Calculations on inverse spinel cadmium stannate in Imma with MACE-MPA-0 (machine-learned potential) yield a shear modulus (Hill average) of 39.41 GPa, a Young's modulus (Hill average) of 106.3 GPa, an energy relative to the Pbam structure of 0.960 meV/atom, a Poisson's ratio (Hill average) of 0.349, a longitudinal speed of sound in a polycrystal of 5.055 km/s and a transverse speed of sound in a polycrystal of 2.436 km/s.

Calculations on KRbInLiCl6 in F-43m with PET-OMat-S (machine-learned potential) yield a shear modulus (Hill average) of 10.73 GPa, a Young's modulus (Hill average) of 27.65 GPa, an elastic constant C11 of 32.94 GPa, an elastic constant C12 of 16.17 GPa, an elastic constant C44 of 12.66 GPa and a Poisson's ratio (Hill average) of 0.288.

With PET-OMat-S (machine-learned potential), we obtain for FeNi9 in P-6m2 a shear modulus (Hill average) of 78.30 GPa, a Young's modulus (Hill average) of 204.9 GPa, an elastic constant C11 of 303.1 GPa, an elastic constant C12 of 136.5 GPa, an elastic constant C13 of 97.79 GPa and an elastic constant C33 of 334.2 GPa.

Calculations on Ti3VC2N2 in R-3m with GFN1-xTB (tight binding) yield a shear modulus (Hill average) of 115.7 GPa, a Young's modulus (Hill average) of 300.0 GPa, an elastic constant C11 of 419.4 GPa, an elastic constant C12 of 197.0 GPa, an elastic constant C13 of 151.0 GPa and an elastic constant C33 of 381.1 GPa.